DFT-PBE predicts that BGaSbTi6 [P-6] (at 4 GPa) has a volume of 15.6 Å³ per atom.